Calculated properties

Hf(0001) on CaF2(110) (fluorite structure)
functional: r2SCAN+rVV10
equilibrium interfacial distance d0: 2.32 Å

W(110) on HfO2(001) (tetragonal zirconia structure)
functional: r2SCAN+rVV10
equilibrium interfacial distance d0: 1.71 Å

LaInO3(010) (orthorhombic perovskite structure) covered by Ir(001)
functional: r2SCAN+rVV10
equilibrium interfacial distance d0: 1.87 Å

LaAlO3(10−10) (rhombohedral perovskite structure) covered by Ir(001)
functional: r2SCAN+rVV10
equilibrium interfacial distance d0: 1.59 Å

Ir(111) on HfSiO4(101) (zircon structure)
functional: r2SCAN+rVV10
equilibrium interfacial distance d0: 2.32 Å

Sr-terminated SrHfO3(010) (orthorhombic perovskite structure) covered by Ir(001)
functional: r2SCAN+rVV10
equilibrium interfacial distance d0: 2.28 Å

LiTaO3(11−20) (lithium niobate structure) covered by Ta(110)
functional: r2SCAN+rVV10
equilibrium interfacial distance d0: 1.30 Å

Al2O3(11−20) (corundum structure) covered by Ta(110)
functional: r2SCAN+rVV10
equilibrium interfacial distance d0: 1.54 Å

Ti-terminated PbTiO3(100) (tetragonal perovskite structure) covered by Ru(0001)
functional: r2SCAN+rVV10
equilibrium interfacial distance d0: 2.08 Å

YF3(111) (β-YF3 structure) covered by Hf(0001)
functional: r2SCAN+rVV10
equilibrium interfacial distance d0: 1.42 Å

Y2SiO5(−111) (X2 oxyorthosilicate structure) covered by Fe(110)
functional: r2SCAN+rVV10
equilibrium interfacial distance d0: 1.70 Å

Sr-terminated SrZrO3(010) (orthorhombic perovskite structure) covered by Pt(001)
functional: r2SCAN+rVV10
equilibrium interfacial distance d0: 2.37 Å

SiO2(110) (rutile structure) covered by Rh(001)
functional: r2SCAN+rVV10
equilibrium interfacial distance d0: 1.90 Å

TiAl(101) on ZrO2(101) (tetragonal zirconia structure)
functional: r2SCAN+rVV10
equilibrium interfacial distance d0: 1.20 Å

ThO2(110) (fluorite structure) covered by Ti(0001)
functional: r2SCAN+rVV10
equilibrium interfacial distance d0: 1.51 Å

LaInO3(001) (orthorhombic perovskite structure) covered by Pt(001)
functional: r2SCAN+rVV10
equilibrium interfacial distance d0: 1.96 Å

MgTiO3(10−14) (ilmenite structure) covered by Ni(111)
functional: r2SCAN+rVV10
equilibrium interfacial distance d0: 1.50 Å

Al2O3(11−20) (corundum structure) covered by Ir(001)
functional: r2SCAN+rVV10
equilibrium interfacial distance d0: 1.93 Å

BeO(10−10) (wurtzite structure) covered by Be(0001)
functional: r2SCAN+rVV10
equilibrium interfacial distance d0: 2.42 Å

Ni(001) on HfO2(210) (polar orthorhombic hafnia structure)
functional: r2SCAN+rVV10
equilibrium interfacial distance d0: 1.58 Å

V(110) on Sr-ended SrHfO3(101) (orthorhombic perovskite structure)
functional: r2SCAN+rVV10
equilibrium interfacial distance d0: 2.35 Å

AlF3(11−20) (rhombohedral trifluoride structure) covered by Al3Sc(111)
functional: r2SCAN+rVV10
equilibrium interfacial distance d0: 2.05 Å

Fe(110) on TiO2(110) (brookite structure)
functional: r2SCAN+rVV10
equilibrium interfacial distance d0: 1.46 Å

In2O3(110) (bixbyite structure) covered by Ir(001)
functional: r2SCAN+rVV10
equilibrium interfacial distance d0: 1.53 Å